Calculated properties

rhombohedral AlMn3TlO8 [R-3m, No. 166] | HSE06 | calculated Eg (direct) 3.16 eV
rhombohedral Be4BO4N [R3m, No. 160] | PBE | V/N 6.8 Å³/atom
orthorhombic MnBiS2Cl [Pnma, No. 62] | r2SCAN | ρ 5.03 g/cm3 | energy relative to competing phases 31 meV/atom | cohesive energy 3.45 eV/atom
tetragonal AgCsC2 [P4/mmm, No. 123] | r2SCAN | ρ 3.61 g/cm3 | energy relative to competing phases 366 meV/atom | cohesive energy 4.37 eV/atom